[DFT (r2SCAN)] YTh2Si2 (P4/mbm): crystallographic density Dx = 8.02 g cm⁻³, energy relative to competing phases = 8 meV per atom, crystal binding energy relative to isolated atoms = 5.78 eV per atom, density of states at the Fermi energy = 0.69 per eV per atom
[DFT (r2SCAN)] RbLiMoO4 (Cc): crystallographic density Dx = 3.25 g cm⁻³, energy relative to competing phases = -13 meV per atom, crystal binding energy relative to isolated atoms = 5.07 eV per atom